We ran r2SCAN meta-GGA on interstitial hydrogen (Hᵢ) diffusion in hexagonal La₂O₃ (q=-1) (remark: this method missed its lab check) and found that its (0 0 1) in-plane migration barrier is 1.24 eV. When C migration by the interstitial mechanism in BN (hexagonal, charge 0, unpaired electrons: 2) is calculated with HSE06 hybrid DFT (remark: this method missed its lab check), the (0 0 1) in-plane migration barrier is 0.83 eV. When V_{As}-mediated S_{As} diffusion in zincblende AlAs (q=-2) is calculated with HSE06 hybrid DFT (remark: this method missed its lab check), the 3D migration barrier is 2.76 eV. When Zr migration by the interstitial mechanism in Si in Fd-3m (diamond-cubic, charge +1, unpaired electrons: 3) is calculated with HSE06 hybrid DFT (remark: If the spin changes on the way, to 1 unpaired electrons, the barrier in r2SCAN could be as low as 2.15 eV; If the spin changes on the way, to 1 unpaired electrons, the barrier in HSE06 could be as low as 2.20 eV), the 3D migration barrier is 2.64 eV. When Mg migration by the vacancy mechanism in HfO2 (monoclinic, on Hf's site, paired with a vacancy of Hf, charge -6) is calculated with RPA+ on HSE06's orbitals (remark: The guest and the vacancy have formal charges of one sign, so they may repel, and be kept together only by the definition; this method missed its lab check), the E_m along [0 0 1] is 2.15 eV. We ran r2SCAN on a learned potential's paths on copper vacancy hopping in L12 Cu₃Ag in Pm3̄m, #221 (path: the easiest) and found that its migration energy ΔE_m is 0.59 eV. When interstitial titanium (Tiᵢ) diffusion in β-Ga₂O₃ in C2/m, #12 (q=+4) is calculated with r2SCAN meta-GGA, the E_m along [0 0 1] is 0.81 eV and the 3D migration energy E_m (upper bound) is 1.81 eV. We ran r2SCAN meta-GGA on V_{Si}-mediated Ge_{Si} diffusion in 4H-SiC (q=-2, unpaired electrons: 2) (remark: this method missed its lab check) and found that its (0 0 1) in-plane migration barrier is 3.04 eV.